Formula  System  Method  Remark  Maximum total electron ionization cross section σ_max [Å²]  Electron energy at the peak of the ionisation cross section [eV]
gaseous InMe2(NC4H8)  name: dimethyl(pyrrolidino)indium  binary-encounter-Bethe (BEB) theory on Hartree-Fock orbitals with an ωB97M-V threshold  not checked against measurements  22.6  75